hybrid DFT (HSE06) gives the (100) surface of BaMnFeAs2 (space group I-4m2) (7.9 Å film) a work function φ of 3.71 eV.